formula	symmetry	system	functional	remark	formation energy per atom [eV/atom]	observed
SnNiLaGe	Cmcm	-	r2SCAN	-	-0.76	-
PtNiCo₆	P4/mmm	1:1 superlattice	HSE06	doubtful: it includes the strain energy of another functional's geometry	-0.13	-
tungsten dinitride	P6̄m2	-	RPA@r2SCAN	-	-0.21	-
VSr₂O₃	P3̄m1	-	PBEsol	not the ground state	-2.32	-
RhCuZr₂	Cmmm	1:1 superlattice	BEEF-vdW	-	-0.44	-
RhMo₃	Pm3̄n	-	PBEsol	-	-0.01	-
B19′ TiNi	-	-	PBEsol	-	-0.41	TiNi (CsCl type, Pm-3m): formation enthalpy -15.9 kcal/mol (298 K)
AlGaIn₂Sb₂As₂	Cm	4:4 superlattice	PET-OMAD-S (machine-learned potential)	-	-0.15	-
SnInAu₂Ag₄	P3m1	1:1 superlattice	TPSS	-	0.02	-
CrMoP2	P-3m1	3 + 3 superlattice	r2SCAN+rVV10	doubtful: it includes the strain energy of another functional's geometry	-0.52	-
SnS2	Fd-3m	-	PET-OMat-S (machine-learned potential)	-	-0.38	SnS2 (P-3m1): formation enthalpy -36.7 kcal/mol (298 K)
3R-silver aluminum oxide	-	-	r2SCAN	-	-2.18	-